Computed values

Formula & Symmetry & Theory & Remark & Total magnetic moment per atom [μB per atom] \\
\hline
Zn$_4$Ta$_2$O$_9$ & P$\bar{3}$c1, No. 165 & r²SCAN & - & 0.0 \\
Cs2Ca2BiSb & P21/m & r²SCAN+rVV10 & - & 0.0 \\
NbBO$_4$ & I4$_1$/amd, No. 141 & r²SCANh & - & 0.0 \\
Li$_3$Sn & Fm$\bar{3}$m, No. 225 & r²SCAN & - & 0.0 \\
BaMn$_4$FeGe$_2$Sb & P4/nmm, No. 129 & r²SCAN & the magnetic order is undecided & 1.0 \\
NiAlGe & F$\bar{4}$3m, No. 216 & r²SCAN & - & 0.0 \\
ordered CaSe$_{0.5}$S$_{0.5}$ & P$\bar{4}$m2, No. 115 & r²SCAN+rVV10 & - & 0.0 \\
Y$_2$Sn(CN$_2$)$_4$ & P2$_1$/m, No. 11 & r²SCAN & - & 0.0 \\
ScW$_2$B$_3$ & Cmcm, No. 63 & r²SCAN & - & 0.0 \\
Gd7LuSi6O24 & R3 & HSE & the magnetic order is undecided & 0.2 \\
TiV$_2$MoO$_{10}$ & P2$_1$, No. 4 & r²SCAN+U & - & 0.0 \\
Ba$_8$Pd$_{15}$B & R3m, No. 160 & r²SCAN & - & 0.0 \\